Q: What does DFT-r2SCAN give for Y3GaAlN5 (I4mm)?
A: The softest optical mode frequency at q = 0 (negative if unstable) is -288.8 1/cm.